Simulation summary

Nb_Hf in ordered Hf₀.₅Ti₀.₅Te₂ (space group No. 74) (1 in every 4 substituted) was studied in HSE06, where its electronic DOS in a window of about ±0.4 eV centered on the Fermi energy equals 0.319 states/eV per atom.
Within HISS, the (100) surface of KAuCl2 (space group C2/m) (12.2 Å film) is found to have an ionisation energy of 7.7 eV.
ordered CaMgSi₀.₇₅Ge₀.₂₅ (space group No. 107) was studied in GW (G0W0 from HSE06) (remark: doubtful), where its calculated energy gap equals 0.6 eV.
Within PBEsol, the (1 1 0) facet of Zr₂AuAg (space group No. 99) (thickness t = 7.4 Å) is found to have a vacuum work function of 4.2 eV.
The (11-20) facet of ordered Mg₀.₂₅Cd₀.₂₅Zn₀.₅Te (space group No. 156) (thickness t = 8.8 Å) was studied in r2SCAN, where its ionisation energy equals 5.8 eV.
Pb substituting for Tl in ThTl2Au2Te4 (space group C2/m) (1 in 8) was studied in HSE06 (remark: doubtful: it includes the strain energy of another functional's geometry), where its substitutional energy equals 1.2 eV.
Within optB86b-vdW, the (1 1 0) facet of TiW₂Mn (space group No. 216) (thickness t = 10.8 Å) (remark: doubtful: it includes the strain energy of another functional's geometry) is found to have a specific surface energy of 3.2 J m⁻².
Within PET-MAD-S 1.6 (machine-learned potential), Mg₃La₄Ge (space group No. 123) is found to have a polycrystalline shear modulus in the Voigt-Reuss-Hill approximation of 18.85 GPa, a modulus of elasticity (Hill average) of 49.05 GPa, a C11 of 61.78 GPa, a C12 of 39.92 GPa, a C13 of 29.34 GPa and a C33 of 53.22 GPa.
BaSrMgAs₂ (space group No. 36) was studied in HSE06, where its calculated energy gap equals 1.6 eV.
Neutral Hᵢ in MoSn₂ (space group No. 140) (24-atom supercell, Mo-rich conditions) was studied in MS-B86bl (remark: doubtful: it includes the strain energy of another functional's geometry), where its defect formation enthalpy ΔHf equals 0.7 eV.
Within SOGGA11, Sn_Ge (5-fold site) in URh₂Ge₂ (space group No. 67) (1 in every 12 substituted) (remark: not the ground state; doubtful: it includes the strain energy of another functional's geometry) is found to have a substitutional energy of 0.8 eV.
Hf₃Ni₄Ge₂Si₂ (space group No. 71) was studied in HSE06, where its volume equals 14 Å^3/atom.
La₄As₂SbBi (space group No. 10) was studied in PBEsol (remark: doubtful: the average over energy may be far from the value at the Fermi level itself, and can even change the other way), where its electronic DOS in a window of about ±0.4 eV centered on the Fermi energy equals 0.230 states/eV per atom.
Within PBEsol, Sr₄Mg₃Zn₂ (space group No. 12) is found to have a lowest q = 0 optical phonon frequency ν_opt (minus sign if imaginary) of 51.77 cm⁻¹.
Ta₃Mo₄ (space group No. 166) was studied in PBEsol, where its lowest q = 0 optical phonon frequency ν_opt (minus sign if imaginary) equals 133.1 cm⁻¹.
TaVRh₆ (space group No. 123) was studied in r2SCAN+SOC, where its electronic DOS in a window of about ±0.4 eV centered on the Fermi energy equals 0.602 states/eV per atom.
C_B in ordered Ba₀.₅Sr₀.₅Pt₄B (space group No. 191) (1 in every 6 substituted) was studied in r2SCAN, where its substitutional energy equals 2.4 eV.
The (100) surface of PuRu2Si2 (space group I4/mmm) (4.1 Å film) was studied in PBEsol, where its total magnetic moment per atom equals 1.0 Bohr magnetons per atom.
Within PBEsol, ordered Sn₀.₃₇₅Ge₀.₆₂₅Se₀.₃₇₅Te₀.₆₂₅ (space group No. 6) is found to have a lattice constant a of 8.604 angstrom, a unit cell dimension b of 4.170 angstrom and a c of 12.03 angstrom.
Within r2SCAN, Fe₂Co₂Pt (space group No. 160) is found to have an electronic DOS in a window of about ±0.4 eV centered on the Fermi energy of 0.716 states/eV per atom, a DOS spin polarization near EF of -59.37 % and a highest spin moment of any atom of 3.097 Bohr magnetons.
The (1 0 1) facet of VCu₂ (space group No. 139) (thickness t = 9.8 Å) was studied in HISS, where its electronic DOS in a window of about ±0.2 eV centered on the Fermi energy equals 0.538 states/eV per atom.
Within optB88-vdW, a sheet of MnPt3O8 (space group R-3m) (2 layers) (remark: not the ground state) is found to have a highest spin moment of any atom of 2.731 Bohr magnetons.
The (10-10) facet of In₂GaN₃ (space group No. 164) (thickness t = 11.1 Å) was studied in EV93, where its vacuum work function equals 4.5 eV.
Within PBEsol, the (10-10) surface of YCuZn (space group P-62m) (18.3 Å film) is found to have a specific surface energy of 1.6 J m⁻².